Calculated properties

Sr4Te2Br3Cl (Cm) by r2SCAN+rVV10 → enthalpy of mixing ΔH_mix from the P-3m1 end members Sr2TeBr2 and Sr2TeCl2 3.518 meV per atom